r2SCAN predicts that a neutral S-site vacancy in zinc-blende ZnS (F$\bar{4}$3m) has a vacancy-induced change in total magnetic moment of 0.00 μB.
r2SCAN+rVV10 predicts that a neutral Ba-site vacancy in BaCaSn (Pnma) has a vacancy-induced change in total magnetic moment of 0.93 μB.
HSE06 predicts that a neutral O-site vacancy in Ba$_2$CuScO$_4$ (P4/mmm) has a vacancy-induced change in total magnetic moment of 0.00 μB.
r2SCAN gives a neutral O vacancy in Sc3RhO6 (R-3) a vacancy-induced change in total magnetic moment of 0.00 μB.
r2SCAN predicts that a neutral Zr-site vacancy in PZT 50/50 (I4mm) has a vacancy-induced change in total magnetic moment of 2 μB.
r2SCAN+rVV10 predicts that a neutral Te-site vacancy in gallium(III) telluride (Cc) has a vacancy-induced change in total magnetic moment of 0.00 μB.
r2SCAN+rVV10 predicts that a neutral Ag-site vacancy in chalcopyrite silver indium sulfide has a vacancy-induced change in total magnetic moment of 0.00 μB.
r2SCAN predicts that a neutral C-site vacancy in V$_8$GaC$_4$ (P6$_3$/mmc) has a vacancy-induced change in total magnetic moment of 0.00 μB.
r2SCAN+rVV10 gives a neutral Cd-site vacancy in Cd$_2$ZnTe$_2$S (Cmc2$_1$) a vacancy-induced change in total magnetic moment of 0.00 μB.
r2SCAN+rVV10 predicts that a neutral Te-site vacancy in Cu$_2$PdTe$_6$ (P2$_1$/c) has a vacancy-induced change in total magnetic moment of 0.00 μB.
r2SCAN+rVV10 gives a neutral Te-site vacancy in LaBi$_3$Te$_6$ (R3m) a vacancy-induced change in total magnetic moment of 0.00 μB.
r2SCAN+U predicts that a neutral O-site vacancy in Li$_2$CoTi$_4$O$_4$(PO$_4$)$_4$ (P1) has a vacancy-induced change in total magnetic moment of 0.00 μB.
r2SCAN+U gives a neutral Si vacancy in VSiO3 (C2/c) a vacancy-induced change in total magnetic moment of 0.95 μB.
r2SCAN predicts that a neutral O-site vacancy in HfTeO$_5$ (Cc) has a vacancy-induced change in total magnetic moment of 0.00 μB.
r2SCAN gives a neutral Ag-site vacancy in silver vanadium phosphorus oxide (C2/m) a vacancy-induced change in total magnetic moment of 0.99 μB.
r2SCAN+rVV10 gives a neutral Se-site vacancy in defect chalcopyrite mercury indium selenide a vacancy-induced change in total magnetic moment of 0.00 μB.
r2SCAN+rVV10 predicts that a neutral Sb-site vacancy in BiSbS$_3$ (Pnma) has a vacancy-induced change in total magnetic moment of 1 μB.
r2SCAN predicts that a neutral S vacancy in Tl2GeS3 (P-1) has a vacancy-induced change in total magnetic moment of 0.00 μB.
HSE06 predicts that a neutral O-site vacancy in cuprous oxide (Pn$\bar{3}$m) has a vacancy-induced change in total magnetic moment of 0.00 μB.
r2SCAN+rVV10 gives a neutral Te-site vacancy in Cs$_2$GeTe$_4$ (Pnma) a vacancy-induced change in total magnetic moment of 0.00 μB.
r2SCAN+rVV10 gives a neutral Te-site vacancy in LiIn$_5$Te$_8$ (P$\bar{4}$2m) a vacancy-induced change in total magnetic moment of 0.00 μB.
r2SCAN gives a neutral O-site vacancy in Ba$_3$W$_2$O$_9$ (R$\bar{3}$c) a vacancy-induced change in total magnetic moment of 0.00 μB.
r2SCAN gives a neutral O-site vacancy in ordered Cd$_{0.2}$Zn$_{0.8}$O (I$\bar{4}$m2) a vacancy-induced change in total magnetic moment of 0.00 μB.
HSE06 predicts that a neutral O-site vacancy in aluminum niobate (I4$_1$md) has a vacancy-induced change in total magnetic moment of 2 μB.
r2SCAN+rVV10 predicts that a neutral Cu-site vacancy in LuCuTe$_2$ (P3m1) has a vacancy-induced change in total magnetic moment of 0.00 μB.
r2SCAN predicts that a neutral N-site vacancy in Zr$_4$CN$_3$ (R$\bar{3}$m) has a vacancy-induced change in total magnetic moment of 0.00 μB.
r2SCAN+rVV10 gives a neutral Se-site vacancy in CaHf$_4$Se$_8$ (R$\bar{3}$m) a vacancy-induced change in total magnetic moment of 0.00 μB.
r2SCAN predicts that a neutral In vacancy in In2S3 (R-3c) has a vacancy-induced change in total magnetic moment of 1 μB.
r2SCAN predicts that a neutral O-site vacancy in orthorhombic indium vanadate has a vacancy-induced change in total magnetic moment of 0.00 μB.
r2SCAN gives a neutral Li-site vacancy in LiMgIrGa (F$\bar{4}$3m) a vacancy-induced change in total magnetic moment of 0.00 μB.
r2SCAN+rVV10 gives a neutral Te-site vacancy in Zn$_3$BeTe$_4$ (P$\bar{4}$3m) a vacancy-induced change in total magnetic moment of 0.00 μB.
r2SCAN predicts that a neutral Ga-site vacancy in alpha-gallium oxide (R$\bar{3}$c) has a vacancy-induced change in total magnetic moment of 1 μB.